Crystal, System, Method, Remark, Smallest bonded F–Hf distance [Å], d_max(F–Hf) [Å]
F-terminated m-HfO₂(1̄11) (18.3 F nm⁻²), "surface F atom (bonded to 2 Hf; 0.4 Å below the adsorbate-free surface's top heavy atom; one of 2 alike) beside intact adsorbed aniline, surface concentration Γ = 0.76 nm⁻²", r2SCAN+rVV10, "the surface is metastable, as it has a lower form; a bond of the surface opens", 1.98, 2.43